Computed values

Crystal; Symmetry; System; Method; Remark; Highest optical phonon frequency at Γ [1/cm]
AlGaAsSb; #156; +1.6% biaxial (0001) strain at constant perpendicular cell length; PET-OMat-S (machine-learned potential); without LO-TO splitting; 295
CdZnSSe; Pmm2; at 0.5 GPa; PBEsol; without LO-TO splitting; 273